According to r²SCAN-D4//ωB97X-D3(BJ), the gas-phase EI fragmentation pathway ZrCl3(NCO) + e⁻ → [ZrCl3]⁺ + NCO + 2e⁻ (remark: not checked against measurements) has a 0 K thermochemical threshold energy of 12.74 eV. According to B2GP-PLYP-D3(BJ)//ωB97X-D3(BJ), the gas-phase electron-impact dissociative ionization SeBr(NH2) + e⁻ → NH2⁺ + SeBr + 2e⁻ (remark: not checked against measurements) has a 0 K thermochemical threshold energy of 13.56 eV. At the B2GP-PLYP-D3(BJ)//ωB97X-D3(BJ) level, the gas-phase dissociative ionization e⁻ + ZnEtF → ZnF⁺ + C2H5 + 2 e⁻ (remark: not checked against measurements) shows a 0 K thermochemical threshold energy of 12.38 eV. At the PBE0-D3(BJ)//ωB97X-D3(BJ) level, the gas-phase ion-pair formation e⁻ + styrene → Ph⁻ + C2H3⁺ + e⁻ (remark: not checked against measurements) shows a 0 K thermochemical threshold energy of 12.64 eV. According to B2GP-PLYP-D3(BJ)//ωB97X-D3(BJ), the gas-phase dissociative electron attachment e⁻ + CoCp(CO)(PH3) → Co(CO)(PH3)⁻ + Cp (remark: not checked against measurements; the double hybrid and the other functionals disagree; a ground state's spin is unsure; an electronic state is unsure; a structure keeps a stray imaginary mode) has a 0 K thermochemical threshold energy of 5.01 eV. At the ωB97M-V//ωB97X-D3(BJ) level, dissociative electron attachment to gas-phase AlBr3(C2H4) producing AlBr3⁻ and C2H4 (remark: not checked against measurements) shows a 0 K thermochemical threshold energy of -0.90 eV. At the r²SCAN-D4//ωB97X-D3(BJ) level, the gas-phase dissociative ionization e⁻ + SiHEt2 → SiHEt⁺ + C2H5 + 2 e⁻ (remark: not checked against measurements) shows a 0 K thermochemical threshold energy of 10.40 eV. At the PBE0-D3(BJ)//ωB97X-D3(BJ) level, dissociative electron ionisation of an isolated VCl3(NCO) molecule giving neutral VCl2(NCO), Cl⁺ and 2 outgoing electrons (remark: not checked against measurements) shows a 0 K thermochemical threshold energy of 16.05 eV. According to B2GP-PLYP-D3(BJ)//ωB97X-D3(BJ), electron-impact cracking of CH2FCHF gas to C2H3F⁺ + F + 2e⁻ (parent molecule: 1,2-difluoroethyl radical) (remark: not checked against measurements) has a 0 K thermochemical threshold energy of 12.07 eV. At the r²SCAN-D4//ωB97X-D3(BJ) level, the gas-phase dissociative electron attachment e⁻ + HNMe2 → NMe2 + H⁻ (parent molecule: dimethylamine) (remark: not checked against measurements) shows a 0 K thermochemical threshold energy of 3.01 eV. At the r²SCAN-D4//ωB97X-D3(BJ) level, O⁻ production by DEA to gas-phase WOCl3 with WCl3 as the neutral fragment (remark: not checked against measurements) shows a 0 K thermochemical threshold energy of 5.75 eV. According to ωB97M-V//ωB97X-D3(BJ), non-resonant production of the Ga⁺/I⁻ ion pair by electron impact on gaseous GaI (remark: not checked against measurements) has a 0 K thermochemical threshold energy of 6.34 eV. According to r²SCAN-D4//ωB97X-D3(BJ), the gas-phase dissociative ionization e⁻ + ReO2(OMe) → ReO2⁺ + OCH3 + 2 e⁻ (remark: not checked against measurements; a ground state's spin is unsure) has a 0 K thermochemical threshold energy of 13.88 eV. According to ωB97M-V//ωB97X-D3(BJ), the gas-phase dissociative electron attachment e⁻ + ZrMeCl3 → ZrCl3 + CH3⁻ (remark: not checked against measurements) has a 0 K thermochemical threshold energy of 2.95 eV. According to ωB97M-V//ωB97X-D3(BJ), the gas-phase dissociative ionization e⁻ + SiF(NMe2) → SiF⁺ + NMe2 + 2 e⁻ (remark: not checked against measurements) has a 0 K thermochemical threshold energy of 11.37 eV. According to ωB97M-V//ωB97X-D3(BJ), the gas-phase dissociative electron attachment e⁻ + dmap → CH2NMe2⁻ + MeCHO (parent molecule: 1-dimethylamino-2-propoxyl radical) (remark: not checked against measurements) has a 0 K thermochemical threshold energy of 0.30 eV.